Relaxed structures from a DFT study of interstitial Zn at the Sb core of the 90° Shockley partial in GaSb (F-43m)

They can include metastable forms and reference structures, such as a clean host or a free molecule. Learned potentials proposed many of the starting structures, and made any amorphous part.

The defect in the dipole's cell (Ga288Sb288Zn, charge +1), relaxed in r2SCAN:
577
Lattice="21.2393 -21.3152 0.0118 23.7565 21.3152 -0.032 0 0 17.3492" pbc="T T T"
Sb 22.122 -18.205 0.007
Ga 24.599 -17.307 0.007
Sb 24.488 -14.65 0.003
Ga 19.482 -13.752 0.007
Sb 11.888 -11.081 0.014
Sb 19.44 -11.091 0.004
Ga 21.948 -10.212 0.001
Sb 21.973 -7.554 0.002
Ga 24.477 -6.671 -0.001
Ga 31.924 -6.697 0.012
Ga 9.307 -6.62 0.011
Sb 9.216 -3.954 0.013
Sb 24.578 -4.016 0
Sb 31.979 -4.045 0.017
Ga 4.153 -3.102 0.012
Ga 19.65 -3.109 -0.004
Ga 27.075 -3.125 -0.004
Sb 19.997 -0.461 -0.004
Ga 1.235 0.452 0.027
Sb 22.853 3.101 -0.008
Sb 38.353 3.052 -0.003
Sb 15.518 3.231 -0.005
Ga 25.378 4.008 -0.009
Ga 40.847 4.014 -0.017
Ga 17.996 4.053 -0.004
Sb 18.069 6.686 0.001
Sb 25.5 6.666 -0.007
Sb 33.11 6.659 0.013
Ga 28.02 7.548 -0.007
Ga 35.645 7.544 -0.013
Ga 20.553 7.561 -0.008
Sb 20.578 10.208 -0.003
Sb 28.065 10.213 -0.008
Ga 15.611 11.044 0.021
Ga 23.064 11.106 -0.013
Ga 30.581 11.101 0.006
Sb 23.027 13.763 -0.015
Sb 30.558 13.771 -0.01
Ga 18.061 14.565 -0.02
Ga 25.52 14.656 -0.018
Sb 25.413 17.315 -0.024
Ga 20.411 18.18 -0.023
Sb 3.775 -0.446 0.092
Ga 8.599 0.432 0.074
Ga 33.06 3.976 0.064
Sb 15.587 13.681 0.063
Ga 34.479 -3.244 0.179
Ga 14.945 0.672 0.331
Sb 35.036 -0.662 0.691
Ga 12.656 0.661 1.335
Sb 37.675 -0.67 1.937
Sb 13.227 -3.86 1.999
Sb 11.876 3.152 2.02
Sb 28.189 -14.62 2.148
Sb 30.628 -11.098 2.141
Ga 13.174 -6.549 2.09
Ga 15.854 -3.047 2.138
Sb 31.076 -0.495 2.086
Ga 26.208 0.45 2.106
Ga 42.521 0.471 2.134
Ga 7.034 4.057 2.116
Ga 14.289 4.143 2.129
Sb 36.887 6.568 2.148
Ga 9.419 7.59 2.094
Sb 21.658 17.287 2.145
Ga 24.127 18.193 2.142
Sb 18.39 -18.194 2.172
Ga 20.88 -17.293 2.176
Sb 20.752 -14.64 2.171
Ga 15.659 -13.796 2.173
Ga 23.245 -13.755 2.168
Sb 15.651 -11.107 2.165
Sb 23.2 -11.1 2.166
Ga 33.129 -10.286 2.155
Ga 10.624 -10.16 2.188
Ga 18.174 -10.21 2.175
Ga 25.69 -10.204 2.167
Sb 33.117 -7.659 2.161
Sb 25.713 -7.553 2.165
Sb 10.636 -7.463 2.175
Sb 18.208 -7.537 2.182
Ga 20.734 -6.662 2.174
Ga 28.208 -6.675 2.158
Sb 5.458 -3.967 2.189
Sb 20.853 -3.998 2.182
Sb 28.297 -4.02 2.154
Ga 38.023 -3.284 2.169
Ga 30.793 -3.154 2.181
Ga 23.377 -3.1 2.169
Ga 7.967 -3.022 2.224
Sb 16.404 -0.431 2.238
Sb 23.676 -0.447 2.165
Ga 18.895 0.446 2.198
Ga 5.085 0.459 2.243
Sb 4.596 3.103 2.164
Sb 19.148 3.101 2.168
Sb 26.622 3.094 2.15
Ga 36.933 3.856 2.154
Ga 21.644 3.997 2.164
Ga 29.193 3.965 2.173
Sb 29.295 6.642 2.152
Sb 21.765 6.654 2.162
Sb 14.352 6.754 2.165
Ga 31.838 7.515 2.202
Ga 16.848 7.556 2.17
Ga 24.262 7.56 2.161
Sb 16.856 10.189 2.184
Sb 24.306 10.22 2.16
Sb 31.867 10.208 2.175
Ga 19.334 11.081 2.166
Ga 26.811 11.115 2.159
Sb 19.296 13.728 2.165
Sb 26.79 13.779 2.155
Ga 21.769 14.633 2.155
Ga 29.298 14.683 2.161
Sb 23.782 20.853 2.152
Ga 35.591 -6.808 2.269
Sb 34.279 2.995 2.269
Sb 35.568 -4.175 2.369
Sb 7.674 -0.359 2.409
Ga 33.549 0.411 2.633
Sb 12.667 -0.379 3.866
Ga 12.076 -2.975 4.221
Sb 41.245 -0.466 4.245
Ga 29.871 0.451 4.23
Ga 38.677 0.453 4.204
Ga 10.675 4.105 4.219
Sb 10.655 6.734 4.249
Sb 22.128 -18.203 4.344
Ga 24.605 -17.303 4.345
Sb 16.972 -14.65 4.337
Sb 24.48 -14.654 4.338
Ga 19.483 -13.76 4.338
Ga 26.96 -13.767 4.332
Sb 11.883 -11.107 4.348
Sb 19.447 -11.099 4.337
Sb 26.906 -11.121 4.331
Ga 29.389 -10.254 4.316
Ga 14.394 -10.16 4.324
Ga 21.955 -10.216 4.335
Sb 21.988 -7.556 4.334
Sb 29.38 -7.622 4.326
Sb 14.41 -7.466 4.298
Ga 31.881 -6.85 4.329
Ga 24.49 -6.658 4.331
Ga 16.955 -6.61 4.348
Sb 31.878 -4.233 4.325
Sb 24.607 -4.002 4.328
Ga 4.12 -3.116 4.345
Ga 19.612 -3.089 4.348
Ga 27.113 -3.109 4.321
Sb 3.761 -0.457 4.346
Sb 27.378 -0.454 4.29
Ga 1.253 0.46 4.322
Sb 15.437 3.1 4.274
Sb 22.863 3.103 4.332
Sb 38.32 3.095 4.31
Sb 8.204 3.226 4.318
Ga 17.924 3.981 4.33
Ga 25.39 4.005 4.321
Ga 40.844 4.006 4.299
Sb 18.037 6.636 4.337
Sb 25.515 6.67 4.323
Ga 20.527 7.528 4.329
Ga 35.631 7.507 4.328
Ga 13.129 7.598 4.332
Ga 28.039 7.561 4.319
Sb 13.119 10.221 4.336
Sb 20.564 10.181 4.329
Sb 28.09 10.235 4.321
Ga 23.049 11.09 4.329
Ga 30.611 11.149 4.333
Sb 23.016 13.747 4.325
Sb 30.622 13.836 4.323
Ga 18.06 14.586 4.345
Ga 25.506 14.641 4.32
Sb 25.39 17.298 4.313
Ga 20.418 18.196 4.31
Ga 9.39 -6.499 4.353
Sb 39.228 -4.083 4.364
Sb 17.041 -3.937 4.359
Sb 9.413 -3.788 4.354
Sb 19.966 -0.44 4.426
Ga 15.15 0.429 4.388
Ga 22.508 0.454 4.37
Sb 30.437 3.063 4.356
Sb 33.094 6.591 4.395
Ga 15.621 11.03 4.36
Sb 15.605 13.657 4.399
Ga 34.29 -3.297 4.54
Ga 33.06 3.894 4.453
Ga 8.787 0.66 4.679
Sb 33.802 -0.709 5.096
Ga 11.07 0.648 5.688
Sb 31.144 -0.673 6.255
Sb 37.673 -0.508 6.426
Ga 42.504 0.457 6.416
Sb 11.821 3.138 6.368
Ga 9.429 7.574 6.437
Sb 18.362 -18.205 6.506
Ga 20.86 -17.306 6.511
Sb 20.74 -14.65 6.511
Sb 28.187 -14.612 6.517
Ga 23.236 -13.767 6.509
Ga 15.705 -13.742 6.504
Sb 15.675 -11.071 6.489
Sb 23.189 -11.11 6.507
Sb 30.631 -11.104 6.483
Ga 33.118 -10.253 6.517
Ga 10.624 -10.169 6.516
Ga 18.196 -10.196 6.503
Ga 25.679 -10.22 6.498
Sb 25.696 -7.57 6.502
Sb 33.11 -7.627 6.525
Sb 10.635 -7.473 6.517
Sb 18.23 -7.534 6.498
Ga 20.753 -6.658 6.501
Ga 28.19 -6.712 6.497
Ga 13.169 -6.555 6.487
Sb 28.25 -4.068 6.5
Sb 5.432 -4 6.504
Sb 20.877 -4 6.498
Sb 13.215 -3.863 6.476
Ga 30.74 -3.275 6.476
Ga 37.967 -3.174 6.504
Ga 23.404 -3.101 6.499
Ga 7.928 -3.049 6.501
Sb 23.749 -0.453 6.51
Ga 26.261 0.474 6.488
Sb 4.596 3.116 6.504
Sb 19.123 3.09 6.504
Sb 26.616 3.119 6.498
Ga 14.306 4.004 6.458
Ga 21.633 3.986 6.495
Ga 29.165 4.006 6.492
Ga 37.044 3.989 6.518
Ga 7.045 4.069 6.514
Sb 21.758 6.647 6.498
Sb 14.33 6.653 6.48
Sb 29.281 6.669 6.497
Sb 36.952 6.657 6.495
Ga 16.817 7.522 6.505
Ga 24.261 7.545 6.492
Ga 31.819 7.543 6.532
Sb 16.844 10.164 6.526
Sb 24.303 10.206 6.494
Sb 31.861 10.225 6.507
Ga 19.329 11.052 6.499
Ga 26.808 11.096 6.49
Sb 19.305 13.697 6.497
Sb 26.779 13.759 6.486
Ga 21.768 14.639 6.491
Ga 29.284 14.655 6.486
Sb 21.663 17.299 6.483
Ga 24.135 18.205 6.482
Sb 23.809 20.868 6.46
Ga 35.6 -6.811 6.575
Sb 35.573 -4.181 6.642
Ga 15.807 -3.008 6.551
Sb 7.338 -0.433 6.607
Ga 18.663 0.45 6.584
Ga 4.86 0.456 6.55
Sb 34.524 3.06 6.626
Sb 16.063 -0.348 6.735
Ga 35.25 0.49 6.95
Sb 11.066 -0.413 8.198
Ga 11.716 -3.006 8.547
Ga 30.132 0.448 8.539
Ga 38.909 0.431 8.546
Sb 14.445 -7.515 8.634
Sb 39.213 -4.106 8.648
Sb 27.546 -0.456 8.595
Sb 41.393 -0.469 8.619
Sb 30.473 3.091 8.628
Ga 10.689 4.086 8.553
Sb 10.646 6.713 8.605
Ga 13.132 7.554 8.645
Sb 25.415 17.314 8.65
Sb 22.122 -18.205 8.681
Ga 24.599 -17.307 8.681
Sb 24.488 -14.65 8.678
Sb 16.974 -14.637 8.678
Ga 19.484 -13.749 8.682
Ga 26.955 -13.717 8.672
Sb 11.883 -11.096 8.689
Sb 19.444 -11.086 8.679
Sb 26.92 -11.075 8.67
Ga 14.406 -10.193 8.662
Ga 21.954 -10.205 8.676
Ga 29.413 -10.208 8.651
Sb 29.428 -7.563 8.666
Sb 21.984 -7.545 8.677
Ga 24.492 -6.655 8.673
Ga 31.92 -6.701 8.687
Ga 9.306 -6.621 8.685
Ga 16.983 -6.646 8.67
Sb 9.215 -3.955 8.687
Sb 17.104 -3.985 8.665
Sb 24.61 -3.994 8.674
Sb 31.968 -4.05 8.688
Ga 4.154 -3.101 8.686
Ga 19.655 -3.108 8.672
Ga 27.121 -3.098 8.667
Sb 20.009 -0.46 8.671
Ga 8.598 0.432 8.748
Ga 1.238 0.452 8.701
Ga 22.526 0.454 8.656
Sb 8.268 3.11 8.653
Sb 22.855 3.102 8.667
Sb 38.353 3.059 8.672
Sb 15.516 3.232 8.67
Ga 33.074 3.912 8.733
Ga 25.379 4.008 8.666
Ga 40.848 4.018 8.657
Ga 17.994 4.055 8.671
Sb 33.099 6.605 8.689
Sb 18.067 6.688 8.675
Sb 25.502 6.666 8.667
Ga 28.023 7.55 8.668
Ga 35.629 7.524 8.661
Ga 20.552 7.562 8.667
Sb 13.124 10.182 8.655
Sb 20.578 10.208 8.672
Sb 28.065 10.213 8.666
Ga 15.612 11.039 8.695
Ga 23.064 11.106 8.662
Ga 30.583 11.098 8.679
Sb 15.587 13.675 8.736
Sb 23.028 13.763 8.659
Sb 30.558 13.769 8.663
Ga 18.058 14.568 8.654
Ga 25.52 14.656 8.656
Ga 20.409 18.18 8.652
Sb 3.778 -0.445 8.767
Ga 34.471 -3.265 8.853
Ga 14.94 0.673 9.006
Sb 35 -0.686 9.363
Ga 12.653 0.663 10.009
Sb 37.635 -0.663 10.589
Sb 13.227 -3.861 10.673
Sb 11.875 3.153 10.695
Sb 18.392 -18.193 10.844
Ga 20.882 -17.291 10.85
Sb 20.753 -14.639 10.845
Sb 28.189 -14.62 10.823
Ga 15.659 -13.794 10.847
Ga 23.246 -13.753 10.843
Sb 15.652 -11.105 10.84
Sb 23.202 -11.098 10.84
Sb 30.626 -11.098 10.816
Ga 33.126 -10.285 10.832
Ga 18.176 -10.207 10.849
Ga 25.691 -10.201 10.842
Sb 33.113 -7.658 10.839
Sb 10.636 -7.464 10.848
Sb 25.716 -7.549 10.841
Ga 20.74 -6.658 10.848
Ga 28.21 -6.671 10.833
Ga 13.174 -6.55 10.764
Sb 28.305 -4.014 10.837
Ga 38.01 -3.278 10.836
Ga 23.393 -3.094 10.841
Ga 15.853 -3.047 10.81
Sb 31.107 -0.494 10.792
Sb 23.728 -0.444 10.825
Ga 26.284 0.458 10.775
Ga 42.525 0.472 10.803
Sb 4.596 3.103 10.839
Sb 19.147 3.102 10.84
Sb 26.636 3.106 10.823
Ga 36.936 3.86 10.832
Ga 21.643 3.999 10.837
Ga 29.205 3.972 10.822
Ga 7.034 4.057 10.791
Ga 14.288 4.144 10.803
Sb 29.296 6.646 10.828
Sb 36.887 6.569 10.823
Sb 21.765 6.655 10.836
Sb 14.351 6.754 10.84
Ga 9.418 7.589 10.77
Ga 16.848 7.557 10.845
Ga 24.263 7.559 10.835
Sb 24.307 10.22 10.834
Sb 31.869 10.203 10.846
Ga 19.334 11.081 10.839
Ga 26.81 11.116 10.832
Sb 19.296 13.727 10.836
Sb 26.79 13.78 10.829
Ga 21.77 14.633 10.829
Ga 29.298 14.683 10.834
Sb 21.659 17.287 10.817
Ga 24.128 18.193 10.815
Sb 23.785 20.853 10.824
Ga 10.624 -10.162 10.861
Sb 18.212 -7.534 10.856
Ga 35.591 -6.823 10.943
Sb 5.458 -3.966 10.863
Sb 20.865 -3.994 10.855
Ga 30.8 -3.153 10.861
Ga 7.967 -3.022 10.899
Sb 16.402 -0.431 10.908
Ga 18.892 0.447 10.865
Ga 5.087 0.459 10.918
Ga 31.841 7.507 10.871
Sb 16.856 10.189 10.86
Sb 35.567 -4.194 11.037
Sb 34.29 3.011 10.955
Sb 7.675 -0.358 11.083
Ga 33.559 0.443 11.268
Sb 12.666 -0.379 12.539
Ga 12.076 -2.975 12.895
Sb 41.247 -0.466 12.908
Ga 29.883 0.457 12.917
Ga 38.678 0.452 12.861
Sb 15.437 3.1 12.947
Ga 10.674 4.105 12.894
Sb 10.655 6.734 12.924
Sb 22.13 -18.202 13.018
Ga 24.606 -17.302 13.02
Sb 16.973 -14.65 13.01
Sb 24.481 -14.653 13.012
Ga 19.484 -13.759 13.012
Ga 26.96 -13.765 13.007
Sb 11.883 -11.105 13.022
Sb 19.448 -11.098 13.011
Sb 26.907 -11.119 13.006
Ga 14.395 -10.159 12.998
Ga 21.956 -10.214 13.009
Ga 29.389 -10.25 12.992
Sb 21.99 -7.555 13.009
Sb 29.381 -7.616 13.003
Sb 14.41 -7.465 12.971
Ga 31.88 -6.841 13.008
Ga 24.492 -6.656 13.008
Ga 16.956 -6.609 13.021
Ga 9.39 -6.499 13.025
Sb 31.883 -4.221 13.01
Sb 39.229 -4.083 13.025
Sb 24.612 -3.999 13.005
Sb 17.041 -3.936 13.031
Sb 9.413 -3.788 13.028
Ga 4.12 -3.116 13.02
Ga 19.613 -3.088 13.016
Ga 27.118 -3.105 13.005
Sb 3.762 -0.457 13.02
Sb 27.391 -0.451 12.989
Ga 1.254 0.461 12.996
Ga 22.512 0.453 13.017
Sb 22.864 3.102 13.001
Sb 30.435 3.072 13.016
Sb 38.326 3.093 12.982
Sb 8.204 3.226 12.993
Ga 17.924 3.982 13.004
Ga 25.392 4.004 12.993
Ga 40.849 4.006 12.974
Sb 18.037 6.636 13.012
Sb 25.516 6.669 12.997
Ga 20.527 7.528 13.003
Ga 35.631 7.51 13.001
Ga 13.129 7.598 13.007
Ga 28.038 7.565 12.991
Sb 13.119 10.221 13.012
Sb 20.564 10.181 13.003
Sb 28.089 10.238 12.994
Ga 15.621 11.029 13.037
Ga 23.05 11.09 13.003
Ga 30.61 11.15 13.001
Sb 23.016 13.747 12.999
Sb 30.622 13.837 12.995
Ga 18.061 14.585 13.014
Ga 25.506 14.641 12.994
Sb 25.39 17.298 12.987
Ga 20.418 18.196 12.981
Sb 19.969 -0.44 13.086
Ga 15.15 0.429 13.059
Ga 33.056 3.902 13.128
Sb 33.094 6.598 13.072
Sb 15.606 13.656 13.077
Ga 34.303 -3.296 13.2
Ga 8.788 0.66 13.354
Sb 33.825 -0.705 13.706
Ga 11.07 0.648 14.363
Sb 31.181 -0.632 14.949
Sb 11.822 3.137 15.042
Sb 13.216 -3.861 15.149
Sb 37.708 -0.526 15.088
Ga 42.504 0.456 15.085
Ga 14.307 4.003 15.133
Ga 29.155 4.011 15.145
Ga 9.429 7.575 15.112
Sb 23.809 20.868 15.131
Sb 18.364 -18.205 15.181
Ga 20.861 -17.306 15.185
Sb 20.741 -14.65 15.186
Sb 28.187 -14.611 15.191
Ga 23.237 -13.765 15.184
Ga 15.71 -13.741 15.178
Sb 15.675 -11.07 15.163
Sb 23.191 -11.108 15.182
Sb 30.632 -11.103 15.157
Ga 33.119 -10.252 15.192
Ga 10.624 -10.165 15.189
Ga 18.196 -10.197 15.176
Ga 25.682 -10.215 15.172
Sb 25.7 -7.565 15.178
Sb 33.112 -7.625 15.2
Sb 10.635 -7.469 15.19
Sb 18.227 -7.535 15.172
Ga 20.75 -6.66 15.174
Ga 28.195 -6.698 15.174
Ga 13.17 -6.553 15.161
Sb 28.26 -4.052 15.185
Sb 5.432 -4 15.179
Sb 20.869 -4.002 15.169
Ga 30.755 -3.245 15.164
Ga 37.977 -3.19 15.174
Ga 23.393 -3.105 15.17
Ga 7.928 -3.049 15.176
Ga 15.808 -3.008 15.223
Sb 23.712 -0.455 15.171
Ga 4.859 0.456 15.225
Ga 26.21 0.468 15.159
Sb 4.596 3.117 15.179
Sb 19.124 3.089 15.177
Sb 26.609 3.11 15.172
Ga 21.635 3.984 15.167
Ga 37.058 3.994 15.191
Ga 7.045 4.069 15.189
Sb 21.759 6.646 15.172
Sb 14.331 6.652 15.155
Sb 29.279 6.675 15.17
Sb 36.955 6.663 15.168
Ga 16.818 7.522 15.181
Ga 24.261 7.544 15.166
Ga 31.815 7.558 15.201
Sb 16.845 10.164 15.203
Sb 24.303 10.206 15.168
Sb 31.858 10.236 15.179
Ga 19.329 11.052 15.172
Ga 26.808 11.096 15.165
Sb 19.304 13.698 15.169
Sb 26.779 13.759 15.161
Ga 21.768 14.639 15.165
Ga 29.284 14.654 15.159
Sb 21.662 17.299 15.156
Ga 24.134 18.205 15.156
Ga 35.6 -6.803 15.251
Sb 35.574 -4.172 15.315
Sb 7.338 -0.433 15.283
Ga 18.665 0.449 15.25
Sb 34.524 3.071 15.303
Sb 16.065 -0.348 15.406
Ga 35.295 0.487 15.581
Sb 11.068 -0.412 16.873
Ga 32.495 0.932 17.07
Ga 11.717 -3.006 17.222
Ga 38.916 0.424 17.225
Ga 10.69 4.086 17.228
Ga 26.956 -13.716 17.347
Sb 26.921 -11.074 17.345
Ga 14.411 -10.186 17.336
Ga 29.414 -10.206 17.325
Sb 29.431 -7.56 17.341
Sb 14.447 -7.51 17.308
Ga 16.984 -6.644 17.344
Sb 39.217 -4.111 17.324
Sb 17.101 -3.984 17.339
Sb 27.405 -0.497 17.286
Sb 41.401 -0.469 17.292
Ga 22.507 0.455 17.327
Zn 29.82 0.457 17.294
Sb 8.268 3.11 17.328
Sb 30.45 3.107 17.296
Sb 10.647 6.713 17.279
Ga 13.133 7.553 17.319
Sb 13.125 10.182 17.328
Sb 16.974 -14.641 17.353
